orthorhombic Zn₂CdSe₃ (space group #36) by MACE-MPA-0+D3(BJ) (machine-learned potential) => formation energy per atom -0.65 eV per atom
trigonal Ti₂Pt₂Se₇Te (space group #156) by rev-vdW-DF2 => formation energy per atom -0.72 eV per atom
tetragonal Mg₅CrNi₂O₈ (space group #123) by OFR2 (remark: doubtful: it includes the strain energy of another functional's geometry) => formation energy per atom -2.15 eV per atom
tetragonal Ni₄Ag₅Cu (space group #123) by r2SCAN => formation energy per atom 0.30 eV per atom
orthorhombic LaNi₂Al₅ (space group #71) by PBEsol => formation energy per atom -0.61 eV per atom
orthorhombic MoNi₃ (space group #47) by optB88-vdW => formation energy per atom -0.03 eV per atom
Cr3Ni (space group Pm-3n) by r2SCAN => formation energy per atom 0.31 eV per atom
LaScAl2O6 (space group P-3m1) by r2SCAN (remark: doubtful: it includes the strain energy of another functional's geometry) => formation energy per atom -3.42 eV per atom
CaCuFeGe2 (space group I-4m2) by r2SCAN (remark: not the ground state; doubtful) => formation energy per atom -0.33 eV per atom
tetragonal HfZrO₄ (space group #88) by SevenNet-0 (machine-learned potential) => formation energy per atom -3.44 eV per atom
CaAg5AlGa (space group Cmcm) by r2SCAN-L (remark: doubtful: it includes the strain energy of another functional's geometry) => formation energy per atom -0.07 eV per atom
tetragonal V₃Zn₂ (space group #139) by PET-MAD-S 1.6 (machine-learned potential) => formation energy per atom -0.07 eV per atom
monoclinic HfAu₄Ag (space group #12) by r2SCAN (remark: doubtful: it relaxed to a cell whose proportions differ from the given one's by over 8%) => formation energy per atom -0.31 eV per atom
hexagonal MgAl₂P₂ (space group #194) by AM05 => formation energy per atom -0.40 eV per atom
monoclinic HfTiNb₂Si₈ (space group #3) by r2SCAN => formation energy per atom -0.50 eV per atom
rhombohedral Ti₂GaN (space group #166) by MACE-MPA-0 (machine-learned potential) => formation energy per atom -1.21 eV per atom